| Crystal | Symmetry | Case | Theory | Formation energy [eV per atom] |
|---|---|---|---|---|
| CaAlSn5 | P3 | - | r2SCAN | -0.19 |
| NaCoTaO4 | P1, #1 | - | r2SCAN+U | -2.38 |
| scandium monosilicide | I4_1/amd, #141 | nonmagnetic calculation | r2SCAN | -0.84 |
| Pt4Si | P4/nmm | - | r2SCAN | -0.48 |
| BaAl2O3(TeO3) | P-1, #2 | - | r2SCAN | -2.63 |
| ZnRh2SnO6 | P-3m1, #164 | - | r2SCAN+rVV10 | -1.16 |
| Rb3NbTe4 | I-43m, #217 | - | r2SCAN+rVV10 | -0.95 |
| Y2SnSe4 | C2/m, #12 | - | r2SCAN+rVV10 | -1.66 |
| vanadium dioxide fluoride | C2/m, #12 | - | r2SCANh | -2.60 |
| Ti5Mn4 | C2/m, #12 | - | r2SCAN | -0.08 |
| Nb12Mn3Fe | Fm-3 | - | r2SCAN | 0.01 |
| YMg3N3 | R-3m | - | r2SCAN | -0.94 |
| AcSbS3 | I4/mcm | - | r2SCAN+rVV10 | -1.28 |
| WMo2N | P-1, #2 | - | r2SCAN | -0.20 |
| LaNbSe4 | P-1, #2 | - | r2SCAN+rVV10 | -1.45 |
| SrSn2Se5 | C2/c, #15 | nonmagnetic calculation | r2SCAN | -0.86 |
| In2Hf2(Se2)(P2Se6)Se4 | C2/m | - | r2SCAN+rVV10 | -0.71 |
| Si2O3I2 | Ccc2, #37 | - | r2SCAN+rVV10 | -2.04 |
| CsNaLaTaO5 | P4/nmm, #129 | - | r2SCANh | -2.99 |
| TiNiP | Pnma, #62 | - | r2SCAN | -1.13 |
| Ni3MoO6 | P4/nmm, #129 | - | r2SCAN+U | -1.25 |
| Mg2Pd3Ti2O12 | P-1, #2 | - | r2SCAN+U | -1.93 |
| TaF | P-1 | - | r2SCAN | -2.04 |
| Mg2TiNbO5N | P1, #1 | - | r2SCAN | -2.76 |